{"formula": "Ca2ZrO4(100) surface", "sg": "No. 55", "case": "11.4-Å-thick slab", "xc": "r²SCAN", "ionization potential [eV]": 5.91}
{"formula": "Ru2Rh2NiAl5", "case": "slab cut parallel to the (110) plane, thickness ≈ 8 Å, Pt substituted for the outermost Ru", "xc": "GGA-PBEsol", "calculated band gap [eV]": 0.00}
{"formula": "zinc-blende ZnO", "case": "ruthenium atom occupying a zinc lattice site (RuZn), 1 out of 16", "experiment": "undoped ZnO (zinc blende, F-43m): band gap = 3.27 eV", "xc": "AM05", "remark": "doubtful: the moment doesn't fit the electron count, so bands are partly filled on this k-mesh", "calculated widest gap near the Fermi level [eV]": 0.574, "calculated gap between filled and empty levels [eV]": 0.000}
{"formula": "La2AsTe", "sg": "No. 123", "xc": "vdW-DF2", "remark": "doubtful: it includes the strain energy of another functional's geometry", "formation energy [eV/atom]": -1.54}